Calculated properties

| Compound | Space group | Case | Functional | Result |
|---|---|---|---|---|
| orthorhombic ScNbGe₄ | F222, orthorhombic | - | DFT (PBE) | density of states within about 0.2 eV of the Fermi energy 0.346 states/eV per atom |
| trigonal Ta₂Te | P-3m1, trigonal | - | PET-OMat-S (machine-learned potential) | atomic volume 20.4 Å3/atom |
| tetragonal Sr₃ZrTi₂O₉ | P4/mmm, tetragonal | +2.4% biaxial strain parallel to (001) | MACE-MPA-0 (machine-learned potential) | atomic volume 13.6 Å3/atom |
| orthorhombic Mn₂HgSn | Pmmm, orthorhombic | +4.5% biaxial strain parallel to (100) | MACE-MPA-0 (machine-learned potential) | strain-induced change in total energy 17.04 meV/atom; average in-plane stress (tensile positive) 3.456 GPa |
| defect chalcopyrite CdGa₂Te₄ | - | - | DFT (PBE) | me* 0.11 m_0 |
| tetragonal Ba₂TaIrO₆ | P4/mmm, tetragonal | +4.5% (001) biaxial strain, out-of-plane dimension fixed | DFT (PBEsol) | density of states within about 0.2 eV of the Fermi energy 0.415 states/eV per atom; strain-induced change in total energy 64.85 meV/atom; average in-plane stress (tensile positive) 15.33 GPa |
| RuFeCd2O6 | Cmcm | - | PBE+U | E_f -1.27 eV per atom |
| Mg4ZnCdO6 | Pm | +0.5% biaxial strain in the (001) plane | MACE-MPA-0 (machine-learned potential) | atomic volume 10.5 Å3/atom |